Simulation summary

GGA-PBEsol gives SnRuSr2O6 [I4/m, #87] a density of states within about 0.2 eV of the Fermi energy of 0.491 states/eV per atom, a spin polarization around the Fermi energy of -99.64 % and a maximum site-projected spin moment of 1.050 Bohr magnetons.

r²SCAN+rVV10 predicts that CdZnSe2 [P4mm, #99] has a density of states within about 0.2 eV of the Fermi energy of 0.320 states/eV per atom and a Fermi velocity averaged over the Fermi surface of 4.677 10⁵ m/s.

GGA-PBE gives Fe2CoPt [P2/m] a density of states within about 0.2 eV of the Fermi energy of 1.011 states/eV per atom, a Fermi velocity averaged over the Fermi surface of 2.730 10⁵ m/s, a spin polarization around the Fermi energy of -66.24 % and a maximum site-projected spin moment of 2.772 Bohr magnetons.

GGA-PBEsol predicts that Al4NiPt3 [R3, #146] (biaxially strained by -1.2% in the (0001) plane) has an a of 6.725 Å, a c-axis lattice parameter of 8.412 Å, a density of 11.37 g cm⁻³, an average distance from each atom to its closest neighbor of 2.503 Å, a shortest Pt nearest-neighbour distance of 2.496 Å and a largest Pt–ligand distance in the first coordination shell of 2.976 Å.

rev-vdW-DF2 gives yttrium(III) selenide [Pnma, #62] (biaxially strained by +2% in the (001) plane) a harmonic average of the effective mass of holes over crystal directions of 0.500 m_0, a strain-induced change in total energy of 7.031 meV atom⁻¹ and an average of the two in-plane principal stresses (tension taken as positive) of 2.292 GPa.

GGA-PBE predicts that Ni3W2Si Laves phase (uniaxial [0001] strain of -1%) has a density of states within about 0.4 eV of the Fermi energy of 0.948 states/eV per atom, a strain-induced change in total energy of 1.702 meV atom⁻¹ and a uniaxial stress σ (positive in tension) of -4.137 GPa.

GGA-PBE gives CoNiNa2As2 [P-4m2, #115] a density of states within about 0.2 eV of the Fermi energy of 0.665 states/eV per atom, a spin polarization around the Fermi energy of -1.03 % and a maximum site-projected spin moment of 1.118 Bohr magnetons.

GGA-PBEsol predicts that ThS2 [Pnma] (on the lattice of ThSe2) (remark: without LO-TO splitting) has a top zone-centre optical mode of 288 cm-1.

MACE-MPA-0 (machine-learned potential) gives Ca2HgCdS4 [P3m1, #156] a lowest optical phonon frequency at Γ (imaginary shown as negative) of 15.74 cm-1.

GGA-PBE predicts that CuTi [P-6m2, #187] has a density of states within about 0.2 eV of the Fermi energy of 1.170 states/eV per atom, a Fermi velocity averaged over the Fermi surface of 2.693 10⁵ m/s, an elastic constant C11 of 111.7 GPa, an elastic constant C12 of 144.1 GPa, an elastic constant C13 of 73.38 GPa and an elastic constant C33 of 232.4 GPa.

GGA-PBE predicts that Cu2ZnAuCe4 [Pmmm, #47] (lattice parameters set to Ce4AuCdCu2 values) has a density of states within about 0.2 eV of the Fermi energy of 2.527 states/eV per atom, a spin polarization around the Fermi energy of 39.81 % and a maximum site-projected spin moment of 0.428 Bohr magnetons.

GW (G₀W₀@PBE) gives Li4Cl3Br [Cmmm, #65] a calculated band-gap energy of 7.9 eV.